DFT results

Crystal & Symmetry & System & Functional & Remark & Result \\
\hline
Ta at the hcp Ru Σ7 (21$\bar{3}$0)[0001] symmetric tilt GB & - & areal solute density 1/0.61 nm⁻² & GGA-PBEsol & only its sign in r2SCAN was checked against measurements; the host has moments that may be an artifact & Rice-Wang change in cleavage work per impurity atom (negative when embrittling), impurity left in place on cleavage 0.59 eV \\
gas-phase dissociative electron attachment e⁻ + Si(vinyl) → Si + C2H3⁻ & - & - & r2SCAN-D4//ωB97X-D3(BJ) & not checked against measurements & thermodynamic threshold energy at 0 K 2.91 eV \\
PdAl & P213 & off-center Cl on Pd's site & r²SCAN & not checked against measurements & formation energy above that of the most favorable Cl site, at the Pd-rich extreme where the formation energy of a native defect falls to zero 1.85 eV; formation energy above that of the most favorable Cl site, at the Al-rich extreme where the formation energy of a native defect falls to zero 0.00 eV; relative formation energy of Cl (most stable site = 0) at chemical potentials midway between the two limits 0.27 eV \\
gaseous Y(MeCp)2 & - & name: bis(methylcyclopentadienyl)yttrium & ωB97M-V//ωB97X-D3(BJ) & spin-contaminated & E(anion//anion) − E(anion//neutral) -0.09 eV \\
aqueous oxidation of the Ge-H bond of GeH(GeH3)2-H (a cluster model of germanium) by H2O2 with HCl & - & 3 extra waters included explicitly, relative to the preassociated etchant at 1 M, single-step oxidation path & ωB97M-V/SMD//B3LYP-D4 & this method missed its lab check & free energy of the pre-reaction complex with respect to the isolated reactants at 25 °C 27.3 kJ/mol; G(TS) − G(separated reactants) at 25 °C for forming Ge-O and H-O while breaking Ge-H and O-O 126.4 kJ/mol; ΔG of the product complex vs. separated reactants (25 °C) -359.7 kJ/mol \\
otherwise H-covered Si(001)-2×1, with its top two layers of Ge & - & reaction Cl* + H* → HCl(g) (recombinative desorption) at neighbouring atoms of two dimers in one row (Ge-Cl and Ge-H), 2.36 nm² surface cell & HSE06-D3(BJ)//r2SCAN+rVV10 & not checked against measurements & reaction energy with products at infinite separation 2.41 eV; reaction energy ΔE before by-product desorption, products adsorbed 2.04 eV; product desorption energy 0.37 eV \\
aqueous cleavage of the Si-O bond of Si(C2H5)(OH)2-OSiH3 (a cluster model of a low-k film or a silane's monolayer) by H3PO4 & - & associative attack at 1 molar etchant, with 3 more water molecules included explicitly & ωB97M-V/SMD//B3LYP-D4 & this method missed its lab check & free energy of the pre-reaction complex with respect to the isolated reactants at 25 °C 19.1 kJ/mol; Gibbs free energy difference ΔG at 25 °C of transition state 1 (Si-O formation accompanied by H transfer) with respect to the sum of the isolated reactants 74.6 kJ/mol; Gibbs free energy of the intermediate (adduct) relative to the separated reactants at 25 °C 56.0 kJ/mol; ΔG$_{TS2}$ (Si-O breaking + 3 H transfers, T = 25 °C, relative to the free reactants) 83.0 kJ/mol; ΔG of the product complex vs. separated reactants (25 °C) 37.5 kJ/mol \\
InGaZnO$_4$ (amorphous) & - & O atom (neighbours Ga at 1.82 Å (which has 4 O), Zn at 1.95 Å (4 O), In at 2.12 Å (6 O); 3.06 Å from the defect) at an O vacancy holding one H (charge -1; as H on metal; the missing O was bonded to 1 In and 3 Ga; nearest metals Ga at 2.0 Å, Ga at 2.2 Å, Ga at 2.5 Å, In at 2.5 Å and In at 2.9 Å) & r2SCAN ΔSCF & not checked against measurements; a learned potential made the glass; metals trap two of the electrons, and in HSE06 such forms are almost never as stable as charge +1; without the cell's charged background, about 0.2 eV higher per unit of positive charge & O 1s core-level shift (CLS) from the mean O binding energy in the pristine film -0.31 eV \\
gas-phase reaction Al(iBu)Cl2 → AlHCl2 + Me2C=CH2 & - & - & CCSD(T)//PBE0-D3(BJ) & the same calculation in ωB97M-V missed its lab check & Δ‡H at 298 K (one step) 123.8 kJ/mol \\
initially bare Ir(111), after adsorbing 1.3 F per nm² & - & 0.76 nm² cell & r2SCAN+rVV10 & - & average Bader charge on added F atoms coordinated to 1 Ir -0.59 e; ⟨d(F–Ir)⟩ for added F bonded to 1 Ir 1.942 Å \\
amorphous In-Ga-O with In:Ga = 1:2 & - & In atom (with a share of the trapped electrons; neighbours O at 2.08, 2.15, 2.16, 2.23 and 2.30 Å; nearest metal In at 2.72 Å; 5.31 Å from the defect) at interstitial H (charge -1; as a hydroxyl; nearest metals Ga at 2.4 Å, In at 2.5 Å, In at 2.8 Å, Ga at 2.9 Å and Ga at 3.0 Å) & r²SCAN & not checked against measurements; a learned potential made the glass; it may ionize in a larger cell; metals trap two of the electrons, and in HSE06 such forms are almost never as stable as charge +1; without the cell's charged background, about 0.2 eV higher per unit of positive charge; with the core hole its sign may differ & initial-state indium 1s core-electron binding energy minus its mean value in the film without defects -0.51 eV; initial-state indium 1s core-electron binding energy minus that of the same atom without the defect -0.35 eV \\
amorphous In-Ga-Zn oxide (In:Ga:Zn = 3:2:1) & - & O atom (neighbours Ga at 1.91 Å (which has 4 O), In at 2.10 Å (6 O), In at 2.11 Å (5 O); 2.44 Å from the defect) at an O vacancy holding one H (charge -1; as H on metal; the missing O was bonded to 2 In and 2 Ga; nearest metals Ga at 2.0 Å, In at 2.1 Å, In at 2.2 Å, Ga at 2.2 Å and In at 3.5 Å) & HSE06 on r2SCAN geometries & such values missed their lab check; a learned potential made the glass; metals trap two of the electrons, and in HSE06 such forms are almost never as stable as charge +1 & nuclear quadrupole coupling constant C_Q of ¹⁷O 2.84 MHz; EFG tensor asymmetry 0.84 \\
substitutional Cl on the O site in amorphous In-Zn-O (In:Zn = 5:1) & - & at the position of a host O atom formerly bound to In (2.04 Å), In (2.07 Å) and In (2.11 Å) & r²SCAN & a learned potential made the glass; not checked against measurements; one site in one model; in a larger cell the conduction band may take its electrons & E$_c$ − ε(+/-) -1.96 eV \\
strontium–hafnium neutral-atom pair in isolation & - & lowest-energy electronic solution found, vs. two non-interacting atoms & scalar-relativistic r2SCAN & not checked against measurements; lacks spin-orbit coupling, which matters here & interatomic potential at 1.1 Å 143.7 eV; interatomic potential at 1.2 Å 94.78 eV; interatomic potential at 1.3 Å 62.89 eV; interatomic potential at 1.4 Å 42.04 eV; interatomic potential at 1.5 Å 28.25 eV; interatomic potential at 1.6 Å 19.01 eV \\
Pca2_1 HfO$_2$ (101) slab in vacuum (4 cation layers) & - & polar c axis, 36 Å² surface cell with 3 H$_2$O adsorbed per face and 1 H⁺ moved from the P+ face to the P− face & PBEsol on r2SCAN+rVV10 geometries & not checked against measurements; sensitive to the arrangement of H & difference in vacuum energy level, positively poled face minus negatively poled face 1.04 eV \\
Si-doped antipolar orthorhombic Pbca ZrO$_2$ with 6.25% of the cation sites occupied by Si & - & in-plane cell vectors of the polar phase's (001) plane scaled by -3% biaxial strain, own orientation of lowest energy, one special quasi-random Zr$_{30}$Si$_2$O$_{64}$ cell & r²SCAN & not checked against measurements & relative energy (polar Pca2_1 film = 0) -12.1 meV per formula unit \\